Calculated properties

- trigonal MoSiC2 [P3m1]: MACE-MPA-0 (machine-learned potential) energy of formation 0.11 eV/atom
- Ge3Si2C3 [P3m1]: PBE (remark: doubtful: it includes the strain energy of another functional's geometry) energy of formation 0.28 eV/atom
- tetragonal Pb2FeNbO6 [P4/mmm]: r²SCAN (remark: doubtful: it includes the strain energy of another functional's geometry) energy of formation -1.96 eV/atom
- monoclinic Ru2IrNiSi8 [P2/m]: LDA (remark: doubtful: it includes the strain energy of another functional's geometry) energy of formation -0.41 eV/atom